We ran GGA-PBEsol on boundary diffusion of Ga in fcc Rh along the Σ11 (113)[1-10] symmetric tilt boundary (remark: the same calculation in r2SCAN missed its lab check) and found that its segregation energy referenced to the solute's lowest-energy site in bulk Rh (negative values favor segregation) is -0.20 eV.